Calculated properties

compound & space group & case & theory & remark & mean density of states in a window of roughly ±0.2 eV centred on E_F [states/eV per atom] \\
\hline
monoclinic CoNiSi4(1 0 0) & C2/m, #12 & film 6.2 angstroms in thickness & DFT (LDA) & doubtful: the k-mesh, or the interpolation on it, may be too coarse & 0.236 \\